Calculations on a substitutional Al impurity at the Pt site (Al_Pt) (next to 8 Ag and 4 Pt) in Ag6Pt5 [Cm] (on 1 of 15 sublattice sites) with HSE06 yield a density of states within about 0.4 eV of the Fermi level of 0.353 states/eV per atom.
Calculations on Zr3Ni4Ge2Si2 [C2/m] with BEEF-vdW yield a density of states within about 0.4 eV of the Fermi level of 0.417 states/eV per atom.
With OFR2, we obtain for Sn2Ge5 [P-1] a density of states within about 0.4 eV of the Fermi level of 0.070 states/eV per atom.
Calculations on Cu8AgSe6 [R-3] with r2SCAN yield a density of states within about 0.4 eV of the Fermi level of 0.545 states/eV per atom.